DFT results

* Li2Cd2Se3 (space group P-4m2), no spin: r²SCAN theoretical VBM–CBM gap 1.6 eV
* AgInI2 (space group I4/mcm): HSE06 theoretical VBM–CBM gap 1.1 eV
* double perovskite Cs2NaScF6: HSE06 theoretical VBM–CBM gap 9.4 eV
* ZrTaN3 (space group Cmcm): HSE06 theoretical VBM–CBM gap 0.0 eV
* RbCoCl3 (space group Pm-3m): r²SCAN theoretical VBM–CBM gap 0.7 eV
* tetragonal HfO2: HSE06 theoretical VBM–CBM gap 6.4 eV [experiment: HfO2 (phase not stated): band gap = 6.0 eV]
* Magnéli phase V5O9: r2SCAN+U theoretical VBM–CBM gap 0.2 eV [experiment: band gap = 0.2 eV]
* RbCaCl3 (space group R-3c): HSE06 theoretical VBM–CBM gap 6.7 eV
* ZnAl2Te4 (space group Pc): HSE06 theoretical VBM–CBM gap 2.5 eV
* BaSnS2 (space group C2/c): r2SCAN+rVV10 theoretical VBM–CBM gap 1.4 eV [experiment: BaSnS2 (monoclinic, P21/c): band gap = 2.4 eV]
* Lu3CuSiS7 (space group R3): r2SCANh theoretical VBM–CBM gap 2.5 eV
* Li3SCl (space group R3c): HSE06 theoretical VBM–CBM gap 5.5 eV
* LiCaP7 (space group P213): r2SCANh theoretical VBM–CBM gap 3.3 eV
* SbBO3 (space group Pna21): r2SCAN+D4 theoretical VBM–CBM gap 4.4 eV
* CaSO4 (space group Cmcm): PBE theoretical VBM–CBM gap 5.9 eV
* AgRhP2S6 (space group P-31c), start: r²SCAN: GW (G₀W₀@r2SCAN) theoretical VBM–CBM gap 1.7 eV
* TlYSe2 (space group R-3m): r2SCANh theoretical VBM–CBM gap 2.0 eV
* Co4Be3As (space group Im-3m): r²SCAN theoretical VBM–CBM gap 0.0 eV
* TlAlTe2 (space group C2/m): r2SCAN+rVV10 theoretical VBM–CBM gap 0.7 eV
* Cs2SrTa2O7 (space group I4/mmm): r²SCAN theoretical VBM–CBM gap 2.6 eV
* Lu3YTe6 (space group C2/m): r2SCAN+rVV10 theoretical VBM–CBM gap 0.9 eV
* Na2V4O11 (space group C2/m): r2SCAN+rVV10 theoretical VBM–CBM gap 1.6 eV
* MnCr3N4 (space group P-6m2): PBE theoretical VBM–CBM gap 0.0 eV
* Ta2Co (space group I4/mcm): r²SCAN theoretical VBM–CBM gap 0.0 eV [experiment: band gap = 0 eV (C16, a metal, no gap)]
* CdMnOF2 (space group Cc): r2SCAN+U theoretical VBM–CBM gap 1.4 eV
* LaIr3B2 (space group P6/mmm): PBE theoretical VBM–CBM gap 0.0 eV [experiment: band gap = 0 eV (CaCu5 type (hP6), a metal, no gap)]
* Li3CrH2O2 (space group I4/mmm): PBE0 theoretical VBM–CBM gap 5.0 eV
* Cs2ThCl6 (space group Fm-3m), start: r²SCAN: GW (G₀W₀@r2SCAN) theoretical VBM–CBM gap 8.0 eV
* AsBr3Cl2 (space group P63/mmc): HSE06 theoretical VBM–CBM gap 1.4 eV
* CaIr2In9 (space group P6/mmm): r²SCAN theoretical VBM–CBM gap 0.0 eV
* KBrF6 (space group F-43m): DD-RSH-CAM with spin-orbit coupling theoretical VBM–CBM gap 8.4 eV
* AuInTe2 (space group I-42d): HSE06 theoretical VBM–CBM gap 0.1 eV